First-principles data

## KNaCu$_2$Se$_2$ (space group P-3m1, no. 164)
optB88-vdW results
elastic modulus C$_{44}$: 17.46 GPa
frequency of the highest optical mode at Γ in the computed cell: 208.5 cm^-1
Hill-averaged Poisson ratio: 0.261
isotropic aggregate V$_P$: 4.076 km/s
transverse elastic wave velocity in the polycrystal: 2.319 km/s
Debye temperature from elastic constants: 273.5 K

## HfZrN$_2$ (space group P6$_3$/mmc, no. 194)
PET-OMat-S (machine-learned potential) results
elastic modulus C$_{44}$: 161.1 GPa
Hill-averaged Poisson ratio: 0.225
isotropic aggregate V$_P$: 6.591 km/s
transverse elastic wave velocity in the polycrystal: 3.925 km/s
Debye temperature from elastic constants: 565.6 K

## MoCoNi2 (space group P4/mmm)
PET-OMat-S (machine-learned potential) results
elastic modulus C$_{44}$: 122.0 GPa
frequency of the highest optical mode at Γ in the computed cell: 241.2 cm^-1
Hill-averaged Poisson ratio: 0.320
isotropic aggregate V$_P$: 6.080 km/s
transverse elastic wave velocity in the polycrystal: 3.127 km/s
Debye temperature from elastic constants: 458.5 K

## AlSiSb (space group P3m1, no. 156)
PET-MAD-S 1.6 (machine-learned potential) results
elastic modulus C$_{44}$: 31.14 GPa
frequency of the highest optical mode at Γ in the computed cell: 438.1 cm^-1
Hill-averaged Poisson ratio: 0.264
H$_V$ (empirical estimate): 5.157 GPa
isotropic aggregate V$_P$: 5.342 km/s
transverse elastic wave velocity in the polycrystal: 3.026 km/s

## TaCoNiSi$_3$ (space group R3m, no. 160)
SevenNet-l3i5 (machine-learned potential) results
remark: doubtful: it relaxed to a cell whose proportions differ from the given one's by over 8%
elastic modulus C$_{44}$: 49.07 GPa
Hill-averaged Poisson ratio: 0.388
isotropic aggregate V$_P$: 5.480 km/s
transverse elastic wave velocity in the polycrystal: 2.347 km/s
Debye temperature from elastic constants: 326.5 K

## Mg$_2$GeSiN$_4$ (space group I-4, no. 82)
PET-OMat-S (machine-learned potential) results
elastic modulus C$_{44}$: 143.6 GPa
frequency of the highest optical mode at Γ in the computed cell: 788.3 cm^-1
Hill-averaged Poisson ratio: 0.262
isotropic aggregate V$_P$: 8.546 km/s
transverse elastic wave velocity in the polycrystal: 4.855 km/s
Debye temperature from elastic constants: 713.4 K

## SrInSnH (space group P3m1)
SevenNet-l3i5 (machine-learned potential) results
elastic modulus C$_{44}$: 13.88 GPa
Hill-averaged Poisson ratio: 0.344
isotropic aggregate V$_P$: 2.989 km/s
transverse elastic wave velocity in the polycrystal: 1.457 km/s
Debye temperature from elastic constants: 165.1 K

## hcp Al (space group P6$_3$/mmc, no. 194)
PET-MAD-S 1.6 (machine-learned potential) results
elastic modulus C$_{44}$: 17.24 GPa
Hill-averaged Poisson ratio: 0.343
isotropic aggregate V$_P$: 6.714 km/s
transverse elastic wave velocity in the polycrystal: 3.281 km/s
Debye temperature from elastic constants: 435.3 K
observed: Al (Fm-3m): longitudinal speed of sound 6300 m/s (mean value), transverse speed of sound 3.04 km/s (approximate), Debye temperature 420 K (approximate value); Al (phase not stated): Poisson's ratio 0.34 (polycrystal, 73 K, annealed)

## tetragonal SiS2 (space group I-42d)
optB88-vdW results
elastic modulus C$_{44}$: 42.82 GPa
Hill-averaged Poisson ratio: 0.229
isotropic aggregate V$_P$: 5.205 km/s
transverse elastic wave velocity in the polycrystal: 3.086 km/s
Debye temperature from elastic constants: 363.6 K